{"compound": "rhombohedral ordered Hg0.2Zn0.8S0.4Se0.6", "space_group": "R3m", "system": "-1.6% biaxial strain in the (10-10) plane", "method": "PBEsol", "volume [Å³ per atom]": 21.9}
{"compound": "NpIn3", "space_group": "Pm-3m", "method": "SevenNet-l3i5 (machine-learned potential)", "enthalpy of formation [eV atom⁻¹]": -0.01}
{"compound": "wurtzite-stannite Cu2HgGeS4", "system": "+2.25% biaxial strain in the (010) plane", "measured": "unstrained Cu2HgGeS4 (high-temperature orthorhombic, Pmn21): band gap = 1.6 eV", "method": "HSE06", "calculated minimum direct energy gap [eV]": 1.146, "strain energy [meV per atom]": 7.664, "average in-plane stress (tensile positive) [GPa]": 2.785}
{"compound": "tetragonal MgTl2HfTe4", "space_group": "P4/nbm", "method": "LDA", "remark": "doubtful: it includes the strain energy of another functional's geometry", "configurational energy (I-42m ordering taken as zero) [meV per atom]": 2.698}
{"compound": "trigonal Cd7BeS6Se2", "space_group": "P3m1", "method": "MACE-MPA-0 (machine-learned potential)", "volume [Å³ per atom]": 25.6}
{"compound": "trigonal ordered ZnS0.25Te0.75", "space_group": "P3m1", "method": "r2SCAN", "volume [Å³ per atom]": 26.3}
{"compound": "tetragonal CrPt", "space_group": "P4/mmm", "system": "-3% uniaxial strain along [001]", "method": "PET-OMat-S (machine-learned potential)", "strain energy [meV per atom]": 5.451, "σ (uniaxial, tension positive) [GPa]": -4.642}
{"compound": "orthorhombic BaAu", "space_group": "Pnma", "system": "+1.5% uniaxial strain along [010]", "method": "r2SCAN-L", "density of states N(E) averaged over approximately EF ± 0.2 eV [states/eV per atom]": 0.650}